Calculated properties

formula & space group & system & functional & remark & result \\
\hline
Ga2O3 in the amorphous phase & - & O atom (bonded to 3 Ga; 3.98 Å from the defect) at interstitial H (charge -1; as H on metal; nearest metals Ga at 1.5 Å, Ga at 2.4 Å, Ga at 3.1 Å, Ga at 3.2 Å and Ga at 3.3 Å) & LAK on r2SCAN geometries & such values missed their lab check; a learned potential made the glass; usually not the lowest form at this charge & C_Q (e²qQ/h) of ¹⁷O 5.16 MHz \\
RuO4(ads) → RuO3(ads) + O(ads) over Cl-precovered (6.2 per nm²) Ru/Si-terminated RuSi(110) of the CsCl type & - & supercell area of 0.97 nm² & harmonic transition-state theory on r2SCAN+rVV10//rev-vdW-DF2 & the same calculation in rev-vdW-DF2 missed its lab check on clean surfaces' barriers; the surface itself rearranges; the layer rearranges into a higher form than its reference, and a lower one may exist; the saddle has no imaginary mode on a rigid slab; the search may have missed a lower arrangement of the layer; may be too fast, as any rise to the separated fragments isn't counted & log10(kf/s⁻¹) at 200 °C 10.4; log10(kf/s⁻¹) at 300 °C 10.8; log10(kf/s⁻¹) at 400 °C 11.2 \\
hydroxylated monoclinic HfO2(-111) slab carrying 2.3 bridging and 2.3 terminal OH groups per square nanometer & - & band of the symmetric Mo-F stretch of F bonded to Mo (one mode per cell) at the reacting site after the step O-H* + MoF6 → O-MoF5* + HF, 1.3 nm² surface cell & rev-vdW-DF2 & such values missed their lab check in r2SCAN+rVV10; other bonds also changed, which the equation doesn't show; the product may have lower forms & ν̃_harm 676 cm^-1 \\
indium zinc oxide (amorphous, 1 In per 5 Zn) & - & O atom (neighbours Zn at 1.94 Å (which has 4 O), Zn at 1.98 Å (4 O), Zn at 2.02 Å (5 O), In at 2.13 Å (5 O)), quenched structure 2, no defects, broadening of 1 eV, energy axis shifted so the ZnO peak matches experiment & r2SCAN with half a core hole & such values missed their lab check; a learned potential made the glass & O K-edge XANES onset energy at σ = 0.25 Mb 531.96 eV; centre of gravity of the oxygen K-edge X-ray absorption spectrum over 528–548 eV 538.93 eV; oxygen K-edge absorption peak energy (1st of 3 peaks) 535.4 eV; energy of the 2nd of 3 maxima in the oxygen K-edge X-ray absorption spectrum 538.6 eV; hν at O K-edge XAS peak 3 of 3 543.9 eV \\
amorphous In-Ga-Zn oxide (In:Ga:Zn = 2:1:3) & - & Zn atom (bonded to 4 O; 2.48 Å from the defect) at interstitial H (charge +1; as a hydroxyl; nearest metals Zn at 2.3 Å, Zn at 2.5 Å, Zn at 2.5 Å, Zn at 2.6 Å and Ga at 2.8 Å) & HSE06 on r2SCAN geometries & such values missed their lab check; a learned potential made the glass & zinc-67 quadrupolar coupling C_Q 27.1 MHz \\
the reaction CH3CH2I* → CH3CHI* + H* on Ir(111) precovered with 2.5 Me-amd per nm² & - & 1.61 nm² cell, Me-amd: N,N'-dimethylacetamidinate & rev-vdW-DF2 & this method missed its lab check on clean surfaces' barriers; any barrier to entering the layer is left out & saddle-point energy with respect to the gaseous reactant 0.30 eV \\
zinc-blende ZnS & #216 & Ge at the Zn position (Ge_Zn), spin-polarized, total moment 1 μB at charge state +1 and 0 μB at charge state 0 & DD-r2SCAN & such values missed their lab check & Franck–Condon energy EFC in final charge state +1, from the ground-state geometry of initial charge state 0 0.62 eV; Huang–Rhys factor in charge state +1, starting from the geometry of charge state 0 19; effective mode energy in charge state +1, one-dimensional +1/0 configuration coordinate 31 meV; Franck–Condon energy EFC in final charge state 0, from the ground-state geometry of initial charge state +1 0.69 eV; Huang–Rhys factor in charge state 0, starting from the geometry of charge state +1 22; effective mode energy in charge state 0, one-dimensional +1/0 configuration coordinate 30 meV \\
bare tetragonal SrTiO3(001), TiO2-ended & - & ordered monolayer of the amine C6H7N (R-NH2 → RNH2*, R = phenyl), 2.2 molecules per nm², 2 per cell & optB88-vdW on rev-vdW-DF2 geometries & this kind of calculation missed its lab check; such changes were mostly too negative & WF shift vs. uncoated substrate (flat-band vacuum-level step) -1.28 eV \\
sinoite (disilicon dinitride oxide) & - & Zr interstitial (Zr_i), in the most stable geometry along its diffusion pathway & HSE06 hybrid DFT & the supercell may bias an open shell's anisotropy; not checked against measurements & min eig(Pij), elastic dipole tensor, q = +2, EF − E_VBM = 0 (positive for expansion) -5.7 eV; intermediate principal component of the defect elastic dipole in charge state +2, Fermi energy at the valence-band maximum, positive for a defect that expands the host -0.6 eV; highest principal component of the elastic dipole tensor, P_max (charge state +2, Fermi level at the valence band maximum, positive for expansion of the host) 6.0 eV \\
pristine Ru(0001) slab & - & band of the C-H stretch of CH3 bonded to N (the lower in wavenumber of 2 such; 2 modes per cell) at the reacting site before the step SiMe3* → SiMe2* + Me* (earlier: SiMe3(NMe2) dissociates at its bond to NMe2), 1.0 nm² surface cell & r2SCAN+rVV10 & - & average bond length for the stretching mode 1.109 Å; interatomic force constant along the bond axis, from the Cartesian Hessian 25.0 eV/Å² \\
pristine (111) facet of Al & - & ordered monolayer of the carboxylic acid C5H10O2 (R-COOH → RCOO* + ½ H2, R = butyl) & BEEF-vdW on rev-vdW-DF2 geometries & this kind of calculation missed its lab check & grafting density giving the lowest per-molecule energy (of 3.63, 4.15 and 4.84) 4.15 molecules/nm² \\
amorphous In-Ga-Zn oxide (In:Ga:Zn = 2:1:2) & - & O atom (bonded to 1 In, 1 Ga and 1 Zn at 1.84 to 2.05 Å), defect-free, quenched sample 5 & r2SCAN with semicore states & such values missed their lab check; a learned potential made the glass & C_Q (e²qQ/h) of ¹⁷O 5.57 MHz \\
reaction MoH2(EtCp)2* → MoH(EtCp)2* + H* on Mo(110) precovered with 9.1 NH per nm² & - & supercell area of 1.75 nm² & rev-vdW-DF2 & the layer has a lower arrangement that the search missed; the barrier may be far too high, as the path may not begin at the reactant's lowest pose & Mo–H distance in the transition state, breaking bond 2.15 Å; imaginary frequency of the transition state (magnitude, rigid slab) 516 cm^-1; q_ads(TS), net Bader charge -1.61 e; ZPE correction to Ea,fwd -0.05 eV \\
In-Ga-Zn oxide (amorphous, 3:1:2 metal atomic ratio) & - & Ga atom (with a share of the trapped electrons; neighbours O at 1.86, 1.87 and 2.00 Å; nearest metal In at 2.68 Å; 2.76 Å from the defect) at interstitial H (charge -1; as a hydroxyl; nearest metals Zn at 2.6 Å, In at 2.8 Å, Ga at 2.8 Å, In at 2.8 Å and Zn at 2.9 Å) & r2SCAN meta-GGA & not checked against measurements; a learned potential made the glass; it may ionize in a larger cell; metals trap two of the electrons, and in HSE06 such forms are almost never as stable as charge +1; without the cell's charged background, about 0.2 eV higher per unit of positive charge; with the core hole its sign may differ & Ga 1s binding energy shift in the initial-state approximation, relative to the Ga mean in the pristine film -0.07 eV; initial-state contribution to the Ga 1s binding energy shift, referenced to the same atom with no defect present -0.03 eV \\
cubic CoSi2 (cobalt disilicide) & #225 & F bound to the Si vacancy, F coordinated by 1 Si and 2 Co, vacancy formation energy included, F referenced to F2 gas and removed Si to elemental Si & PBEsol on rescaled r2SCAN geometries & not checked against measurements & energy of solution ΔE_sol (ZPE not included) 0.84 eV; dissolution energy with r2SCAN zero-point correction 0.87 eV \\
orthorhombic TiSi2 (titanium disilicide) & #70 & Zn randomly substituted for Si, defect-to-lattice-site ratio 2.9:100, corresponding to 4% of the silicon positions & DFT (PBEsol) & - & DOS at EF 0.43 states/(eV atom) \\
beryllium and tin co-doped AlN, hexagonal BN-like polymorph with planarity enforced, 16.7% and 16.7% of cation sites respectively & - & σ = 0, single SQS configuration, Al32Be8Sn8N48 & r2SCAN+rVV10 & not checked against measurements & ΔE vs. wurtzite (B4) 291.4 meV per formula unit \\
hydroxylated α-Al2O3(0001) termination with 15.3 μ-OH/nm² & - & C atom (bonded to 3 H and C; one of 3 alike) of intact adsorbed Ta(NtBu)(NMe2)3, coverage 0.73 × 10¹⁴ cm⁻² & r2SCAN ΔSCF on r2SCAN+rVV10 geometries & its lab check passed, but had no case like this & C 1s binding energy (referenced to the vacuum level of the adsorbate-free surface, calibrated to one measured line) 288.82 eV \\
bare copper (110) facet & - & etch step CHF3(g) → CHF2 (on 2 Cu) + F (on 2 Cu) (CHF3 breaking its C-F bond), 1.08 nm² supercell & transition-state theory on rev-vdW-DF2//r2SCAN+rVV10 & not checked against measurements & log10 r (r in s⁻¹ per free site) from the gas phase at 1 Torr, 25 °C -17.7; log10 r (r in s⁻¹ per free site) from the gas phase at 1 Torr, 250 °C -8.6; log10 r (r in s⁻¹ per free site) from the gas phase at 1 Torr, 600 °C -3.4; log10(k/s⁻¹) from the adsorbed state at 25 °C -9.1 \\
cubic Y2O3 & Ia-3 & N on O's site next to N on O's site, charge +1, spin 1/2, about C2 symmetry, nucleus: Y with 5 O at 2.23 to 2.30 Å and 1 N at 2.46 Å, 2.46 Å from the atom with the most spin, mean of 4 alike & r2SCAN on HSE06 geometries & - & site spin magnetisation (Voronoi-cell integration) 0.023 electrons \\
amorphous In-Ga-Zn oxide (In:Ga:Zn = 2:3:1) & - & In atom (bonded to 6 O at 2.09 to 2.30 Å), defect-free, quenched sample 6 & r2SCAN with semicore states & such values missed their lab check, which had only other elements; a learned potential made the glass & ¹¹⁵In C_Q 141 MHz \\
c-elemental silicon & - & O–In defect pair (O_i–In_Si), spin-polarized, total moment 0 μB at charge state +1 and 1 μB at charge state 0 & HSE06 hybrid DFT & such values missed their lab check & emission FWHM at 0 K for electron capture in charge state +1 0.15 eV \\
gas-phase insertion WH2Cp2 + SiF2 → WH(SiHF2)Cp2 & - & - & ωB97X-D3(BJ) & - & partial charge on the product's tungsten atom (Hirshfeld scheme) 0.15 e; partial charge on the product's silicon atom (Hirshfeld scheme) 0.28 e \\
tetragonal ordered Mg0.5Zn0.5Se & #115 & Ge at the Se position (Ge_Se), alloy with ordered site occupancies & r2SCAN+rVV10 & the spin is unsure & unpaired-electron count n_unp at a net charge of +2 0.0; unpaired-electron count n_unp at a net charge of -1 1 \\